First-principles data

Ti₂Cu₂AuZn₂ (space group R3̄m, rhombohedral)
functional: r²SCAN
gold electric field gradient (V_zz): 2.17 ×10²¹ V/m²
EFG asymmetry parameter η at the Au site: 0.42
Au NQCC (absolute value): 28.8 MHz
highest pure quadrupole resonance frequency of gold: 14.8 MHz

Sr₂IrO₄ (distrontium iridium tetroxide) (space group I4/mmm, tetragonal)
functional: r²SCAN
Ir NQCC (absolute value): 207 MHz
highest pure quadrupole resonance frequency of iridium: 104 MHz

a-In–Se–S (10 at.% In, 19 at.% Se and 71 at.% S)
functional: r2SCAN with HSE06's shift
calculated Tauc optical gap: 1.908 eV

Co₄Ga₃Ge (space group P4/mmm, tetragonal)
functional: r²SCAN
lowest-energy plasmon: 19.89 eV
hyperbolic bandwidth: 0.00 eV

La₂AlN₃ (space group C2/c, monoclinic)
functional: r2SCAN with spin–orbit coupling
n_i at 900 K: 1.3e+15 cm⁻³

Ti₄NbNi (space group P4/mmm, tetragonal)
functional: r2SCAN with spin–orbit coupling
magnetocrystalline anisotropy K: -0.0052 MJ/m³
magnetic anisotropy energy (MAE): -0.0031 meV per magnetic atom

GeO₂ (germanium dioxide) (space group Ama2, orthorhombic), p-type carriers
functional: r2SCAN with spin–orbit coupling
remark: The holes are so heavy that they may hop rather than move in bands, which the calculation assumes
(S²σ/τ)_max at room temperature: 9.4 ×10¹⁰ W/(m K² s)
(S²σ/τ)_max at T = 600 K: 10 ×10¹⁰ W/(m K² s)
(S²σ/τ)_max at T = 900 K: 10 ×10¹⁰ W/(m K² s)

P3₁21 GeO₂(101̄1) covered by Pm3̄m NiAl(110)
functional: r2SCAN+rVV10
remark: this method failed a lab check: work of separation
work of separation (WoS): 1.61 J/m2

Ti₀.₈Ta₀.₂O₂.₁ deposited on GaN
functional: r2SCAN with hybrid band edges
remark: a learned potential made the glass; this method failed a lab check: barrier for electrons
conduction band discontinuity (Ti₀.₈Ta₀.₂O₂.₁ relative to GaN): 0.885 eV

K2CuZnF6 (space group P4/mbm)
functional: r2SCAN+U
enthalpy of formation: -2.6 eV atom⁻¹

Ca₂Ag₅Au₄ (space group Fmmm, orthorhombic)
functional: r²SCAN
gold electric field gradient (V_zz): -19.6 ×10²¹ V/m²
EFG asymmetry parameter η at the Au site: 0.16

orthorhombic bismuth selenide (space group Pnma, orthorhombic), p-type carriers
functional: r2SCAN with spin–orbit coupling
remark: The undoped crystal's own electrons and holes change the coefficient by 10 μV/K or more up to 10¹⁸ per cm³ at 600 K and up to 10¹⁹ at 900 K, and the second set's often at heavier doping and lower temperature too. Those values, of which some even have their sign reversed, hang on the gap, and on giving electrons and holes the same relaxation time. r2SCAN usually makes a gap too narrow. HSE06 gives these bands a gap of 0.99 eV
thermoelectric power at 900 K and a carrier density of 1e+18 cm⁻³: -60 μV/K

Ti₅CrSb₂ (space group I4/mcm, tetragonal)
functional: r2SCAN with spin–orbit coupling
m_L(Cr) with spins along the a direction: -0.016 Bohr magnetons

Pd₂PtAg (space group R3m, rhombohedral)
functional: r2SCAN with spin–orbit coupling
magnetocrystalline anisotropy K: -2.55 MJ/m³
magnetic anisotropy energy (MAE): -0.33 meV per magnetic atom

BaZn₂(AsO₄)₂ (space group P2₁/c, monoclinic), Zn on the Ba site (Zn_Ba)
functional: r2SCAN with HSE06 band edges
(0/-) CTL below the CBM: 0.41 eV

HfAgAu (space group I4mm, tetragonal)
functional: r²SCAN
gold electric field gradient (V_zz): -6.12 ×10²¹ V/m²
EFG asymmetry parameter η at the Au site: 0.00
Au NQCC (absolute value): 81.0 MHz
highest pure quadrupole resonance frequency of gold: 40.5 MHz

YPt₂Ga₃ (space group P6/mmm, hexagonal)
functional: r²SCAN
platinum electric field gradient (V_zz): -2.53 ×10²¹ V/m²
EFG asymmetry parameter η at the Pt site: 0.00

R3̄m Ge₄As₂Te₇(0001) covered by Pm3̄m CuAu₃(111)
functional: r2SCAN+rVV10 with HSE06 band edges
remark: this method failed a lab check: a barrier's change between two metals on one substrate
n-SBH: 0.07 eV

EuCu₂Sn₂ (space group C2/m, monoclinic)
functional: r2SCAN+U
Curie–Weiss θ: -8.6 K

TiFePtAl (space group F-43m)
functional: r2SCAN with spin–orbit coupling
Fe orbital moment for magnetization along the c axis: 0.015 Bohr magnetons
m_L(Fe) with spins along the a direction: 0.021 Bohr magnetons

P4̄m2 AlInP₂(001) [zincblende (100)]/I4̄2d MgGeP₂(001) heterostructure, lattice match 2
functional: r2SCAN+rVV10 with dielectric-dependent hybrid r2SCAN band edges
remark: not checked against measurements
hole barrier from AlInP₂ into MgGeP₂: 0.04 eV

a-As–Te–Se (18 at.% As, 19 at.% Te and 63 at.% Se)
functional: r2SCAN with HSE06's shift
calculated Tauc optical gap: 1.314 eV

Sr₂ZnPtO₆ (space group R3̄, rhombohedral)
functional: r²SCAN
spin wave stiffness parameter D_sw: 243 meV Å²
exchange stiffness constant A_ex: 1.6 pJ/m

Ni₂Rh₉Ir (space group P4/mmm, tetragonal)
functional: r²SCAN
iridium electric field gradient (V_zz): -1.07 ×10²¹ V/m²
EFG asymmetry parameter η at the Ir site: 0.00